DFT results

Ga2AlInAs2Sb2 in Pm, (2,2) superlattice / PET-OMAD-S (machine-learned potential) / formation energy from the elements -0.20 eV atom⁻¹
Bi2Se2Te, free-standing 2D crystal, 2L, parallel, top-layer Se over bottom-layer Te / LAK / calculated band-gap energy 1.21 eV
MnFeCo4Ni2 in P3m1, 1 + 1 superlattice / WC / net magnetic moment μ 1.11 Bohr magnetons per atom
molybdenum ditelluride, free-standing 2D crystal / MACE-MPA-0 (machine-learned potential) (remark: doubtful: it includes the strain energy of another functional's geometry) / formation energy from the elements -0.31 eV atom⁻¹
Cs2IBr in P4/mmm, (1,1) superlattice / PET-OMat-S (machine-learned potential) / mean atomic volume 47.1 Å³ per atom
Ta2SnPbS4 in P-6m2, (2,2) superlattice / RPBE (remark: doubtful: it includes the strain energy of another functional's geometry) / formation energy from the elements -0.74 eV atom⁻¹
TaWMo in Fmm2 / DFT-LDA / a 3.162 angstrom / b 4.510 angstrom / unit cell dimension c 13.36 angstrom / volumetric mass density 16.06 g/cm³ / average nearest-neighbour interatomic distance 2.702 angstrom / Ta–neighbour distance averaged over the 8 closest atoms 2.756 angstrom
molybdenum diselenide, free-standing 2D crystal, 180°-twisted bilayer, Se-on-Mo stacking / DFT-LDA / calculated direct band gap 1.578 eV
ZnHgS2 in Pmn21 / DFT (PBE) / directionally averaged hole effective mass (harmonic mean) 0.241 m0
Ba6PNBi2 in P-6m2, (2,2) superlattice / PBE+D4 / mean atomic volume 38.4 Å³ per atom
MgScAu6 in P-3m1, (2,2) superlattice / r2SCAN meta-GGA / mean atomic volume 17.7 Å³ per atom
In2PAs in P-4m2 / r2SCAN meta-GGA / incompressibility 63 GPa
ZrSnSe2S2 in P3m1, 2 + 2 superlattice / PBE0 / calculated band-gap energy 1.96 eV
tungsten dioxide, free-standing 2D crystal / DFT-LDA / E_vac − E_CBM 5.33 eV
CrMo in Cmme, (2,2) superlattice / DFT (PBEsol) / Mo–neighbour distance averaged over the 8 closest atoms 2.638 angstrom
tungsten disulfide, free-standing 2D crystal, 2L, parallel, top-layer S over bottom-layer W / PBE+D3(BJ) (remark: doubtful) / ionization potential 5.29 eV
MnFeCo in I4mm / PET-OMat-S (machine-learned potential) / incompressibility 131 GPa
H2CaCdO2Cl2 in P3m1, (2,2) superlattice / HSE06@PBE / calculated band-gap energy 4.33 eV
Sn2Ge2SSe3 in Pm, (2,2) superlattice / rev-vdW-DF2 / Ge–neighbour distance averaged over the 3 closest atoms 2.592 angstrom / Sn–neighbour distance averaged over the 3 closest atoms 2.759 angstrom
TaMoW6 in R-3m, (2,2) superlattice / PET-OMAD-S (machine-learned potential) / formation energy from the elements -0.04 eV atom⁻¹
CuAu-ordered Ga2PAs in P-4m2 / GW (G0W0 from PBE) / calculated band-gap energy 1.71 eV; vs measured: GaP0.5As0.5 (alloy, F-43m): band gap = 2.05 eV
TiSiC2 in P63mc / MACE-MPA-0+D3(BJ) (machine-learned potential) / polycrystalline shear modulus in the Voigt-Reuss-Hill approximation 54.51 GPa / E_Hill 148.4 GPa / single-crystal elastic constant C11 292.1 GPa / single-crystal elastic constant C12 189.5 GPa / single-crystal elastic constant C13 108.1 GPa / single-crystal elastic constant C33 244.2 GPa
cobalt dioxide, free-standing 2D crystal, 2L, parallel, top-layer O over bottom-layer Co / DFT-LDA / D(E) averaged from about 0.2 eV below to about 0.2 eV above EF 0.848 states/eV per atom / spin polarization near EF -53.04 % / maximum site-projected spin moment 0.651 Bohr magnetons
InGaSe2, sheet, two layers, parallel, Se over a hollow / PBE+D3(BJ) (remark: doubtful) / ionization potential 5.74 eV